Computed values

1. TiV<sub>2</sub>MoO<sub>10</sub> (P2<sub>1</sub>): r²SCAN+U relative volume change on filling with lithium -0.2 %, mean lithium intercalation potential 3.35 V, decomposition energy after filling with lithium (negative if stable) 42 meV per atom, inserted Li per f.u. 1, mean binding energy of lithium atoms in the host's interstices 3.35 eV
2. NiV2O6 (P-1): r²SCAN+U relative volume change on filling with lithium 2.1 %, mean lithium intercalation potential 2.85 V, decomposition energy after filling with lithium (negative if stable) 48 meV per atom, inserted Li per f.u. 0.67, mean binding energy of lithium atoms in the host's interstices 2.85 eV